Computed values

Task: estimate the PBE result for the (110) surface of MgCdSe2 (Pmn21) (7.6 Å film) (remark: doubtful: it includes the strain energy of another functional's geometry).
Answer: E$_{surf}$ 0.67 J m-2

Q: What does PET-MAD-S 1.6+D3(BJ) (machine-learned potential) give for the neutral point defect Vac$_{Te}$ (site 4 of 6) in BiSb$_{3}$Te$_{6}$ (P1, triclinic) (30-atom cell, chemical potentials of the pure elements)?
A: The E$_{form}$ is 1.65 eV.